Computed values

| Crystal | Symmetry | System | Method | Remark | Result |
|---|---|---|---|---|---|
| HgCs$_{2}$F$_{6}$ | Fm$\bar{3}$m | - | mBEEF | doubtful: the cells may be in different spin or electronic states, so their differences needn't come from the stated change | electronic DOS in a window of about ±0.2 eV centered on the Fermi energy 1.119 states/eV per atom |
| RuZr$_{3}$O | Cmcm | (110) surface plane, 12.6 Å film | HSE12 | - | electronic DOS in a window of about ±0.2 eV centered on the Fermi energy 0.486 states/eV per atom |
| Co$_{2}$IrW | - | (010)-oriented film, about 9 Å thick ({10-10} on the underlying hexagonal axes) | PBEsol | - | electronic DOS in a window of about ±0.2 eV centered on the Fermi energy 1.157 states/eV per atom; spin polarisation of the electronic states near the Fermi level -2.02 %; largest local spin magnetic moment μ$_{spin}$ 0.427 μB |
| Zn$_{3}$Au$_{2}$Ni | P4/mmm | - | PBEsol | - | electronic DOS in a window of about ±0.2 eV centered on the Fermi energy 0.348 states/eV per atom |